PBE predicts that rhombohedral Rb4PtPdF12 (R-3m) (pressure: 3 GPa) has a volume of 16.6 Å³/atom.
revPBE predicts that trigonal YAlN2 (P3m1) has a hole mass (harmonic mean over directions) of 1.755 m_e.
PET-OMat-S (machine-learned potential) predicts that bismutocolumbite (BiNbO4) (shear strain of +3% between the [100] and [010] directions) has an energy relative to the unstrained cell of 1.078 meV/atom and a shear stress of 0.781 GPa.
As measured, NiSi (Pnma) has a Young's modulus of 132 GPa (average in polycrystalline thin film). MACE-MPA-0 (machine-learned potential) gives cubic NiSi (P213) (at the lattice parameters of RuSi) a shear modulus (Hill average) of 19.46 GPa, a Young's modulus (Hill average) of 52.86 GPa, an elastic constant C11 of 74.62 GPa, an elastic constant C12 of 56.01 GPa, an elastic constant C44 of 31.72 GPa and a Poisson's ratio (Hill average) of 0.358.
r2SCAN+rVV10 gives trigonal ordered W0.5Mo0.5SSe (P3m1) ((0001) in-plane biaxial strain of -2%) an energy relative to the unstrained cell of 13.29 meV/atom and a mean in-plane stress, positive in tension of -5.684 GPa.
r2SCAN predicts that an atomically thin sheet of ordered InSe0.75S0.25 (remark: doubtful) has a hole mass (harmonic mean over directions) of 4.330 m_e.
optB88-vdW predicts that monoclinic TiWO5 (Pm) ((001) in-plane biaxial strain of -2%) has a computed band gap of 1.28 eV.
PBE predicts that HfZrTi2N4 (Cm) (+3% uniaxial strain along [010]) has a density of states within about 0.2 eV of the Fermi level of 0.409 states/eV per atom.
LDA predicts that tetragonal ordered In0.75Ga0.25Te (I422) has a lattice constant a of 8.080 Å, a lattice constant c of 6.937 Å, a density of 6.780 g/cm³, a mean distance to the nearest neighbour of 2.957 Å, a shortest distance from Te to its first shell of neighbours of 2.808 Å and a longest distance from Te to its first shell of neighbours of 2.808 Å.
r2SCAN predicts that hexagonal MnCo (P-6m2) (uniaxially strained by +3% along [0001]) has a volume of 10.3 Å³/atom.
r2SCAN predicts that Al6MoO12 (R-3) has a lattice constant a of 8.590 Å, a lattice constant c of 8.039 Å, a density of 4.362 g/cm³, a mean distance to the nearest neighbour of 1.863 Å, a shortest distance from O to its first shell of neighbours of 1.840 Å and a longest distance from O to its first shell of neighbours of 2.018 Å.
MEAM (force field) gives trigonal Co4Cu3 (P3m1) a volume of 11.4 Å³/atom.
Experiment gives unstrained BaTiO3 (cubic, Pm-3m) a density of 6.02 g/cm³. PBE gives cubic perovskite BaTiO3 ((001) in-plane biaxial strain of +1%) a density of 5.854 g/cm³, a mean distance to the nearest neighbour of 2.184 Å, a shortest distance from O to its first shell of neighbours of 1.999 Å, a longest distance from O to its first shell of neighbours of 2.034 Å and a strain normal to the (001) plane of -0.705 %.
PBE+U predicts that orthorhombic ordered Sr0.75Ca0.25FeO2 (Pmmm) has an energy of formation of -2.29 eV/atom.
r2SCAN predicts that rhombohedral Ag3Cu2PdSn2 (R3m) (remark: doubtful: it includes the strain energy of another functional's geometry) has an energy of formation of 0.04 eV/atom.
PBEsol gives monoclinic PdRu3Ge4 (Pm) a density of 9.842 g/cm³, a mean distance to the nearest neighbour of 2.474 Å, a lattice constant a of 5.880 Å, a lattice constant b of 3.097 Å, a lattice constant c of 6.486 Å and a β of the conventional cell of 90.47 °.